Simulation summary

[a mean-field microkinetic model on RPBE//rev-vdW-DF2 (worse than guessing on published processes)] Rh thermal ALD on the Rh(211) surface with Rh(acac)3 as the precursor and B2H6 as the co-reactant, doses: 10 Pa for 2 s then 100 Pa for 10 s, with 5 s purges, acac: acetylacetonate (remark: this model missed its lab check; every site acts as a step edge in the model; the model has no sink for the precursor's carbon, so any that stays limits growth; saturation is unsure, as dense layers rebuild the surface; no growth of Rh, with solid RhB favoured; that may be false, as this functional puts deposition too far uphill): net Rh GPC at 100 °C = 0.00 atoms/nm²
[a mean-field microkinetic model on r2SCAN+rVV10//rev-vdW-DF2 (worse than guessing on published processes)] plasma-free, thermal ALD of MnP-type RhSi on its own Si-terminated (011) face (indexed with b < a < c), dosing RhCl3 before Si2H6, doses: 10 Pa for 2 s then 100 Pa for 10 s, with 5 s purges (remark: this model missed its lab check; growth from the precursor alone may be false; some by-products' volatility is assumed; saturation is unsure, as dense layers rebuild the surface; self-limited growth, off the film's composition): net Rh GPC at 100 °C = 2.7 atoms/nm², net Si GPC at 100 °C = 0.54 atoms/nm²